First-principles data

Formula  Symmetry  System  Method  Result  expt.
Hf₂NbO₆  P-3m1  -  DFT-PBEsol  mass density 9.679 g cm⁻³; average nearest-neighbour interatomic distance 2.158 Å; lattice constant a 3.525 Å; cell length c 8.704 Å; mean Nb-site bond distance (CN = 8) 2.153 Å  -
KO₃Br  R3m  uniaxial strain ε = +2.4% along [1-100]  DFT-PBE  mass density 2.959 g cm⁻³; average nearest-neighbour interatomic distance 1.930 Å; distance from bromine to the closest atom in its first coordination shell 1.691 Å; longest Br–X distance (X = first-shell neighbor) 1.693 Å; ⟨ε⊥⟩ -0.708 %  unstrained KO3Br (hexagonal, R3m): density 3.27 g/cm³ (298 K)